First-principles data

compound; symmetry; system; theory; result
Al2Se3; Pna21; -1.6% axial strain in the [100] direction; r2SCAN; "longest Se bond length in the first coordination shell 3.182 Å; average strain perpendicular to the loading direction 0.248 %"
RuCrNb2; Fm-3m; -; SevenNet-l3i5 (machine-learned potential); V/N 15.6 Å³/atom
NaLaIn2I6; R3; -; LDA+U; calculated min. direct gap 2.305 eV
PbFe5; P-3m1; FM ordering; r2SCAN; calculated VBM–CBM gap 0.00 eV